- CrInO3(100) slab in #62, 5.4 Å slab: DFT-PBEsol (remark: not the ground state) largest local spin magnetic moment μ_spin 2.267 μB
- TiAu2 in I4/mmm, (101) surface, 15.8 Å film: r2SCAN+D3(BJ)-ATM total magnetic moment per atom 0.23 μB/atom
- As2U(100) slab in #129, 3.9 Å slab: DFT-PBEsol ionization potential 5.33 eV
- GeI6Mn2, 2D slab: DFT-PBEsol electron affinity χ 4.02 eV
- rhombohedral BiFeO3 in #161, antimony dopant on an iron site, 1 out of 8: DFT-HSE06 theoretical largest energy gap near the Fermi level 1.298 eV, total spin magnetic moment of the cell 3 μB, largest local spin magnetic moment μ_spin 4.140 μB
- AlIn7PSb7 in #6: DFT-PBEsol formation enthalpy 0.01 eV/atom
- InPS2Se2(100) slab in #5, 5.9 Å slab: DFT (LDA) (remark: doubtful: it includes the strain energy of another functional's geometry) E_surf 0.41 J m-2
- Mo3Si3Ti2 in #72: DFT-PBEsol B_0 214 GPa
- AsS2, neutral S vacancy (next to 2 As) in a sheet, 30-atom cell, S-rich: DFT-HSE06 (remark: doubtful: it includes the strain energy of another functional's geometry) ΔE_f 0.87 eV
- Bi3Se4 in #166, bromine dopant on a selenium site (6-fold site), 1 out of 16: HSE06+D3(BJ) ΔE_sub 0.46 eV
- Zn2SiO4-V in Imma, Cu substituting for Zn (site 2 of 3), 1 in 8: MACE-MPA-0 (machine-learned potential) ΔE_sub 2.20 eV
- Sr6PdNi in P-31c, Pt substituting for Pd, 1 in 4: DFT-PBEsol (remark: doubtful) total spin magnetic moment of the cell 0.468 μB, largest local spin magnetic moment μ_spin 0.008 μB
- KLaO2 in #194, gold dopant on a potassium site, 1 out of 8: DFT-r2SCAN ΔE_sub 2.79 eV
- eta-Ti3N2 in R-3m, (11-20) surface, 7.5 Å film: DFT-PBEsol density of states within about 0.2 eV of the Fermi energy 0.640 states/eV per atom
- Mo3S6Se2Ti in #25, neutral antisite molybdenum on the titanium sublattice, pure-element reservoirs, 48-atom supercell: MACE-MPA-0 (machine-learned potential) (remark: doubtful: it includes the strain energy of another functional's geometry) ΔE_f 0.78 eV
- NiPtRu2(11-20) slab in #160, 6.7 Å slab: DFT-r2SCAN E_surf 2.56 J m-2
- HfPtS3Se in #6, 2D slab, 1L nanosheet: rVV10 formation enthalpy -0.86 eV/atom
- MgTe3Zn2(110) slab in #20, 11.8 Å slab: HISS ionization potential 6.41 eV
- hexagonal Si3Ti5, platinum dopant on a silicon site, 1 out of 12: AM05 density of states within about 0.4 eV of the Fermi energy 0.801 states/eV per atom
- GeMg3N8Si4 in #5, neutral antisite magnesium on the silicon sublattice (site 2 of 3), simulation box of 32 atoms: DFT (LDA) (remark: doubtful) theoretical largest energy gap near the Fermi level 0.795 eV
- La4SnSbSe2 in P2/m, neutral Sb-on-Se antisite (site 1 of 2), 32-atom cell, from the pure elements: DFT-PBEsol ΔE_f 1.72 eV
- Br3Sc, selenium dopant on a bromine site in a sheet, x_Se = 4.17%: DFT-r2SCAN electron affinity χ 5.99 eV
- CaGa2Ge2Sr2 in #71: r2SCAN+SOC (remark: doubtful: it includes the strain energy of another functional's geometry) formation enthalpy -0.68 eV/atom
- Rb2PbTe2 in Ibam: r2SCAN+rVV10 theoretical largest energy gap near the Fermi level 1.708 eV, theoretical electronic gap between occupied and empty levels 1.708 eV